Simulation summary

formula  space group  functional  DD-r2SCANH minimum direct gap minus fundamental gap [eV]
orthorhombic Zn2SnGeN4  Pmn21, No. 31  DD-r2SCANH with spin-orbit coupling  0.00